First-principles data

When a (100)-oriented InAlO₃ surface (space group C2/m, #12) (6.3 Å slab) is calculated with GGA-PBEsol, the E_surf is 0.5 J/m².
When a (001)-oriented β-antimony dioxide surface (11.8 Å slab) is calculated with GGA-PBEsol, the mean NN distance is 1.973 Å, the z_max − z_min of the slab's atomic positions is 11.24 Å and the shortest interatomic distance is 1.918 Å.
We ran GGA-PBEsol on the (110) surface of rock-salt TaC (space group Fm-3m) (14.3 Å film) and found that its N(E) within ~0.2 eV of EF is 0.376 states/eV per atom.
When A-type yttrium sesquioxide is calculated with HSE06@PBE, the computed E_gap is 6.0 eV. When Y2O3 (Ia-3) is measured, the band gap is 5.6 eV (approximate value).
We ran GGA-PBE on Si₆C₅Ge (space group P1, #1) and found that its N(E) within ~0.4 eV of EF is 0.100 states/eV per atom.
When a neutral Ta interstitial in Ta5NbN3 (space group Cm) (27-atom cell, from the pure elements) is calculated with MACE-MPA-0 (machine-learned potential), the energy of formation is 7.3 eV.
We ran HSE06@PBE on a (101̄0) surface slab of zinc telluride (ZnTe) (≈7-Å-thick layer) and found that its VBM depth below vacuum is 5.7 eV.
We ran GGA-PBE on a (100)-oriented Si₅C surface (space group Imm2, #44) (3.5 Å slab) and found that its VBM depth below vacuum is 5.2 eV.
We ran GGA-PBE on hafnium zirconate (HfZrO₄) (space group P4̄m2, #115) and found that its V/N is 11 A^3/atom.
When a (101̄0)-oriented CsNiCl3-type cesium cadmium tribromide surface (19.8 Å slab) is calculated with r²SCAN+D4, the electron affinity (EA) is 2.4 eV.
When a neutral vacancy on the Li sublattice (V_Li) (next to 6 Li, 3 N and 1 O) in Li₁₆Nb₂N₈O (space group R3̄, #148) (pure-element reservoirs, 27-atom supercell) is calculated with GGA-PBE, the energy of formation is 2.6 eV.
We ran LAK on a two-dimensional crystal of ZrSSe (space group C2/m, #12) (2 layers thick) and found that its VBM depth below vacuum is 6.3 eV.
When Mg substituting for In in In2GaAlO6 (space group P-6m2) (25% Mg) is calculated with GGA-PBE (remark: doubtful: a missing or small moment may come from starting with too little spin, or none), the total spin magnetic moment of the cell is 0.000 μB and the largest atomic spin magnetic moment is 0.000 μB.
We ran r²SCAN+rVV10 on an O dopant on a N site (O_N) (site 1 of 6) in InGaAl₄N₆ (space group Cm, #8) (1/24 substitution) and found that its ΔE_sub is -0.5 eV.
We ran PBE0@PBE on a two-dimensional crystal of In₆Se₅S (space group Cm, #8) (layer count 1) (remark: doubtful) and found that its VBM depth below vacuum is 6.9 eV.
We ran HSE on the (010) surface of Nb2As3P (space group Cm) (10.0 Å film) and found that its work function Φ is 4.5 eV.
When Au3Ag2Cu7 (space group P-4m2) is calculated with WC (remark: doubtful), the N(E) within ~0.4 eV of EF is 0.248 states/eV per atom.
We ran DFT-LDA on a (0001)-oriented RhRu₂ surface (space group P3̄m1, #164) (13.2 Å slab) and found that its E_surf is 3.5 J/m².
We ran DFT-LDA on ZrSnSe₄ (space group P2/m, #10) and found that its E_f is -0.8 eV/atom.
We ran r²SCAN on CsRbPtCl6 (space group F-43m) (remark: doubtful: it includes the strain energy of another functional's geometry) and found that its E_f is -1.5 eV/atom.
When a (101̄0)-oriented wurtzite indium mononitride surface (space group P6₃mc, #186) (9.3 Å slab) is calculated with GGA-PBE, the VBM depth below vacuum is 5.1 eV.
We ran GGA-PBE on the (110) surface of PtAu (space group P4/mmm) (10.1 Å film) and found that its mean NN distance is 2.822 Å, its z_max − z_min of the slab's atomic positions is 8.218 Å and its shortest interatomic distance is 2.781 Å.
We ran HSE06@PBE on CaSbAsO₆ (space group P312, #149) and found that its computed largest energy gap near the Fermi level is 4.886 eV and its computed HOMO-LUMO energy gap ΔEHL is 4.886 eV.
We ran GGA-PBE on a neutral vacancy on the Na sublattice (V_Na) (6-fold site) in sodium ferrate(VI) (Na₂FeO₄) (space group Cmcm, #63) (pure-element reservoirs, 28-atom supercell) and found that its energy of formation is 3.5 eV.
We ran revPBE on the (10-10) surface of hcp Ag (space group P63/mmc) (12.3 Å film) and found that its N(E) within ~0.2 eV of EF is 0.281 states/eV per atom.
We ran PET-OMat-S (machine-learned potential) on a (010)-oriented PtNiGe₂ surface (space group Pmc2₁, #26) (6.1 Å slab) and found that its E_surf is 1.4 J/m².
When a (110)-oriented GeSiO₄ surface (space group I4₁md, #109) (6.5 Å slab) is calculated with MACE-MPA-0 (machine-learned potential), the E_surf is 0.9 J/m².
We ran PBE+D3(BJ) on a Ni dopant on a Zn site (Ni_Zn) in Ta₂ZnS₄ (space group P3̄m1, #164) (1/4 substitution) and found that its total spin magnetic moment of the cell is 0.781 μB and its largest atomic spin magnetic moment is 0.460 μB.
When Sn₂SiGeO₈ (space group Immm, #71) is calculated with GGA-PBE, the polycrystalline transverse sound velocity is 4.157 km/s and the elastic Debye temperature θD is 625.0 K.
We ran DFT-LDA on zinc-blende cadmium(II) telluride (space group F4̄3m, #216) and found that its longitudinal wave speed cL in a polycrystal is 3.318 km/s, its polycrystalline transverse sound velocity is 1.591 km/s and its elastic Debye temperature θD is 166.2 K. When it is measured, the longitudinal speed of sound is 3.08 km/s, the transverse speed of sound is 1.7 km/s (zincblende, 300 K) and the Debye temperature is 160 K (cubic).
We ran DFT-LDA on Ga3Al2As2P3 (space group Cm) (remark: doubtful) and found that its me* is 0.35 mₑ.
We ran r²SCAN+D3(BJ) on a sheet of HfSn3S8 (space group P-3m1) (2 layers) and found that its mean NN distance is 2.563 Å, its thickness between the outermost atoms is 8.889 Å and its mean interlayer distance is 5.961 Å.